Calculated properties

r2SCAN meta-GGA predicts that Mn$_{4}$Sb$_{3}$As (space group P$\bar{6}$m2, No. 187) has a saturation magnetisation μ_0M_s of 1.06 T and a Fermi-level spin polarization of 8 %.
r2SCAN+rVV10 gives a FGT(0001) slab (space group P6$_{3}$/mmc, No. 194) (outermost layer Te, subsurface Fe) an energy per unit area to cleave the crystal of 27.1 meV/Å² and an azimuthally averaged tensile surface stress of 0.1 N/m.
r2SCAN meta-GGA gives La$_{6}$TiGe$_{2}$S$_{14}$ (space group P3, No. 143) a volume of 24 Å3/atom.
r2SCAN meta-GGA predicts that the dilute limit of Sn doping in tetragonal Zr$_{2}$Cu (remark: it replaces Cu; with a chemical potential of -0.38 eV for the replaced atom) has an E$_{sol}$ relative to the pure solute element of -0.63 eV.
r2SCAN with HSE06 band edges predicts that Se vacancy in ternary skutterudite Rh2Ge3Se3 (space group R-3) (site 18f at 0.02 0.19 0.33) has an unpaired electron count at charge 0 of 0.00 and an unpaired electron count at charge -1 of 1.
r2SCAN meta-GGA gives an YAgZrS$_{4}$(011) slab (space group Imma, No. 74) (outermost layer a half-occupied layer of Y, subsurface Ag) an azimuthally averaged tensile surface stress of -0.4 N/m.
r2SCAN+U gives the (110) surface of MnTi2O4 (space group I41/a) (ending in half a plane of Mn over O) a specific surface energy of 1.2 J/m².
r2SCAN+rVV10 with HSE06 band edges gives Mg on Al's site in AgHg2AlTe4 (space group I-42m) (in the growth that favours it most) a defect formation energy with E$_{F}$ halfway between the VBM and CBM of 0.42 eV.
r2SCAN with HSE06 band edges gives a substitutional As impurity at the Si site in MgHgSi$_{2}$P$_{4}$ (space group I$\bar{4}$, No. 82) (site 2d at 0 0.5 0.75) a zero-phonon energy for hole capture at a centre of charge 0 of 1.60 eV, a Franck–Condon shift for hole capture at charge 0 of 0.21 eV, a ⟨ħω⟩ (h⁺ capture, initial q = 0) of 38 meV, a lower bound to the Huang-Rhys S factor for hole capture at a centre in charge state 0 of 5.6, a crossing-point barrier for nonradiative multiphonon hole capture by the center in charge state 0 of 2.28 eV and a peak photon energy emitted if hole capture by the 0 charge state is radiative of 1.39 eV.
r2SCAN with HSE06 band edges predicts that a substitutional Ga impurity at the Sn site in alpha-PbO2-type stannic oxide (remark: further charges may be stable) has a ZPL position for electron capture by a center of charge 0 of 1.77 eV, a reorganization energy for electron capture by the q = 0 defect of 1.13 eV, an average phonon energy for electron capture in charge state 0 of 51 meV, a lower-bound estimate of the Huang–Rhys parameter S for electron trapping in charge state 0 of 22.4 and a configuration-coordinate crossing-point barrier for electron capture by the 0 charge state of 0.09 eV.
HSE06 hybrid DFT predicts that a SrPdO$_{3}$(111) slab (space group C222$_{1}$, No. 20) (outermost layer O, subsurface SrO, from the bulk band edges) has an E$_{vac}$ − E$_{VBM}$ of 6.1 eV.
r2SCAN with HSE06 band edges predicts that a substitutional Fe impurity at the Mg site in barium magnesium fluoride (space group Cmc2$_{1}$, No. 36) (remark: further charges may be stable) has an emission bandwidth at room temperature for hole capture by a center of charge 0 of 0.83 eV.
r2SCAN meta-GGA predicts that a Nb$_{4}$RhIr$_{3}$(010) slab (space group Pmmm, No. 47) (outermost layer Nb$_{2}$Ir$_{2}$, subsurface Nb$_{2}$RhIr and, on the other side, outermost layer Nb$_{2}$RhIr, subsurface Nb$_{2}$Ir$_{2}$) has an avg. surface energy γ$_{s}$ of 2.83 J/m² and a directionally averaged mean tensile surface stress f of 4.0 N/m.
r2SCAN meta-GGA predicts that a neutral O vacancy in Ca2MgO3 (space group P-3m1) (site 2d at 1/3 2/3 0.85, O-rich) has a formation energy of 7.1 eV.
r2SCAN meta-GGA gives Si on In's site next to Ti on In's site in bixbyite In2O3 (space group Ia-3) a (2+/3+) charge transition level above the VBM of -0.35 eV.
r2SCAN with HSE06 band edges predicts that a substitutional N impurity at the O site in BaPd(PO$_{4}$)$_{2}$ (space group C2/m, No. 12) (site 8j at 0.01 0.26 0.31) has a (0/1+) charge transition level above the VBM of 0.40 eV, a (0/1+) charge transition level below the CBM of 2.20 eV, a (1-/0) charge transition level above the VBM of 2.44 eV and a (1-/0) charge transition level below the CBM of 0.16 eV.
r2SCAN with HSE06 band edges gives Mg on La's site in La4Bi2O9 (space group P1) (site 1a at 0 0 0) (remark: further charges may be stable) a (1-/0) charge transition level above the VBM of 1.11 eV and a (1-/0) charge transition level below the CBM of 2.50 eV.
r2SCAN meta-GGA predicts that the (11-20) surface of CdMo6S8 (space group R-3) (ending in S over S) has a perpendicular relaxation of the outermost sulfur atoms away from the slab's central plane of 0.04 Å.
r2SCAN meta-GGA gives Ni2AlO4 (space group Fd-3m) a NN Al–O separation of 1.80 Å and a NN Ni–O separation of 2.00 Å.
r2SCAN+rVV10 gives a BaLaCuSe$_{3}$(001) slab (space group Pnma, No. 62) (outermost layer Ba, subsurface Se, from the bulk band edges) an electron affinity (EA) of 1.6 eV.
r2SCAN with HSE06 band edges predicts that a substitutional Al impurity at the Si site in bridgmanite (magnesium metasilicate) (in the growth that favours it most) (remark: further charges may be stable) has a defect formation energy with E$_{F}$ halfway between the VBM and CBM of -1.73 eV.
HSE06 hybrid DFT gives Cu on Ga's site in β-Ga2O3 (space group C2/m) (site 4i at 0.34 0 0.19) (remark: further charges may be stable) a ZPL position for electron capture by a center of charge 0 of 2.16 eV, a reorganization energy for electron capture by the q = 0 defect of 0.95 eV, an average phonon energy for electron capture in charge state 0 of 70 meV, a lower-bound estimate of the Huang–Rhys parameter S for electron trapping in charge state 0 of 13.5, a configuration-coordinate crossing-point barrier for electron capture by the 0 charge state of 0.39 eV and an E$_{em}$ (radiative e⁻ capture, initial charge 0) of 1.21 eV.
r2SCAN+rVV10 predicts that Pd$_{3}$PtTe$_{8}$ (space group C2/m, No. 12) has a NN Pt–Te separation of 2.69 Å and a NN Pd–Te separation of 2.70 Å.
r2SCAN meta-GGA gives a ScZrNi$_{4}$Al$_{2}$(10$\bar{1}$1) slab (space group P$\bar{6}$m2, No. 187) (outermost layer Sc, subsurface Ni and, on the other side, outermost layer Al, subsurface Zr) an avg. surface energy γ$_{s}$ of 2.12 J/m² and a directionally averaged mean tensile surface stress f of 1.2 N/m.
HSE06 hybrid DFT predicts that a substitutional Ga impurity at the Sn site neighboring a substitutional K impurity at the Sn site in alpha-stannous oxide (space group P4/nmm, No. 129) has an E$_{bind}$ (positive if bound) for (Ga$_{Sn}$-K$_{Sn}$)$^{×}$ formed from Ga$_{Sn}^{•}$ + K$_{Sn}$′ of 0.47 eV and an E$_{bind}$ (positive if bound) for (Ga$_{Sn}$-K$_{Sn}$)′′ formed from Ga$_{Sn}$′ + K$_{Sn}$′ of -0.07 eV.
HSE06 hybrid DFT predicts that a substitutional Mg impurity at the Al site neighboring a substitutional S impurity at the N site in w-aluminum nitride (remark: shallow levels aren't counted) has a most positive stable net charge of 1 e and a lowest stable q of 0 e.
r2SCAN+rVV10 with HSE06 band edges gives Se vacancy in Al4SnSe7 (space group Pc) (site 2a at 0.37 0.42 0.69, in the growth that favours it most) an E$_{f}$(q = -4, E$_{F}$ = E$_{VBM}$) of 13.36 eV.
r2SCAN meta-GGA predicts that a substitutional Mg impurity at the Zn site neighboring a Zn vacancy in IGZO (space group P2/m, No. 10) (an ordered alloy) has an E$_{bind}$ (positive if bound) for (Mg$_{Zn}$-V$_{Zn}$)′′ formed from Mg$_{Zn}^{×}$ + V$_{Zn}$′′ of 0.05 eV.
As measured, ZnO (P63mc) has an electron affinity of 4.35 eV (approximate). r2SCAN meta-GGA gives a rock-salt zinc(II) oxide(100) slab (space group Fm$\bar{3}$m, No. 225) (outermost layer ZnO, subsurface ZnO, from the bulk band edges) an electron affinity (EA) of 3.7 eV.
r2SCAN+rVV10 with HSE06 band edges gives an interstitial H atom in AgCu$_{2}$TaSe$_{4}$ (space group P$\bar{4}$2m, No. 111) a zero-phonon energy for hole capture at a centre of charge -1 of 1.28 eV, a Franck–Condon shift for hole capture at charge -1 of 0.24 eV, a peak photon energy emitted if hole capture by the -1 charge state is radiative of 1.05 eV and an emission bandwidth at room temperature for hole capture by a center of charge -1 of 0.27 eV.
HSE06 hybrid DFT predicts that Mn on Sn's site in Sn2O(CN2) (space group Pccn) has a (1-/0) charge transition level above the VBM of 1.80 eV and a (1-/0) charge transition level below the CBM of 0.19 eV.
r2SCAN meta-GGA gives a Cu$_{2}$HgO$_{4}$(001) slab (space group I4$_{1}$/amd, No. 141) (outermost layer a half-occupied layer of Hg, subsurface 2 O, from the bulk band edges) an electron affinity (EA) of 5.2 eV.